{"compound": "Cs2P3", "space_group": "No. 69", "method": "r2SCAN", "electronic permittivity by r2SCAN": 4.53}
{"compound": "BaSrBiSbO6", "space_group": "No. 216", "method": "r2SCAN", "electronic permittivity by r2SCAN": 4.71}
{"compound": "RbNaO", "space_group": "Cmcm", "method": "r2SCAN", "electronic permittivity by r2SCAN": 3.23}
{"compound": "BaSr2Cl6", "space_group": "No. 71", "method": "r2SCAN", "electronic permittivity by r2SCAN": 2.80}
{"compound": "CsNbN2", "space_group": "Fd-3m", "method": "r2SCAN", "electronic permittivity by r2SCAN": 6.56}
{"compound": "MgZnPo2", "space_group": "No. 115", "method": "r2SCAN", "electronic permittivity by r2SCAN": 8.38}
{"compound": "Cs2Li2HfTe4", "space_group": "No. 21", "method": "r2SCAN", "electronic permittivity by r2SCAN": 4.43}
{"compound": "KBH4", "space_group": "No. 216", "method": "r2SCAN", "electronic permittivity by r2SCAN": 2.06}
{"compound": "hexagonal BaTiO3", "space_group": "No. 194", "measured": "BaTiO3 (P4mm): electronic permittivity = 5.76 (approximate, square of visible refractive index 2.4)", "method": "r2SCAN", "electronic permittivity by r2SCAN": 5.45}
{"compound": "LuOCl", "space_group": "No. 12", "method": "r2SCAN", "electronic permittivity by r2SCAN": 3.23}
{"compound": "CsAuTeS2", "space_group": "No. 15", "method": "r2SCAN", "electronic permittivity by r2SCAN": 5.62}
{"compound": "CsK2Au3Bi2", "space_group": "No. 166", "method": "r2SCAN", "electronic permittivity by r2SCAN": 10.43}
{"compound": "TlPt2O3", "space_group": "R-3m", "method": "r2SCAN", "electronic permittivity by r2SCAN": 9.00}
{"compound": "BaCa(CO3)2", "space_group": "No. 167", "method": "r2SCAN", "electronic permittivity by r2SCAN": 2.64}
{"compound": "K2Cd(N3)4", "space_group": "No. 82", "method": "r2SCAN", "electronic permittivity by r2SCAN": 2.60}
{"compound": "HgRe2O8", "space_group": "No. 147", "method": "r2SCAN", "electronic permittivity by r2SCAN": 3.23}
{"compound": "LuYN2", "space_group": "R-3m", "method": "r2SCAN", "electronic permittivity by r2SCAN": 10.47}
{"compound": "Sc(OH)3", "space_group": "No. 148", "method": "r2SCAN", "electronic permittivity by r2SCAN": 3.13}
{"compound": "NaGaBr2Cl2", "space_group": "Cmcm", "method": "r2SCAN", "electronic permittivity by r2SCAN": 2.73}
{"compound": "Mg2BeTeO6", "space_group": "Pnma", "method": "r2SCAN", "electronic permittivity by r2SCAN": 3.28}
{"compound": "LiPbOBr", "space_group": "Pnma", "method": "r2SCAN", "electronic permittivity by r2SCAN": 3.98}
{"compound": "Cs2CuVSe4", "space_group": "Fddd", "method": "r2SCAN", "electronic permittivity by r2SCAN": 4.95}
{"compound": "HgBrCl", "space_group": "P212121", "method": "r2SCAN", "electronic permittivity by r2SCAN": 3.72}
{"compound": "CsKCa2F6", "space_group": "Imm2", "method": "r2SCAN", "electronic permittivity by r2SCAN": 2.15}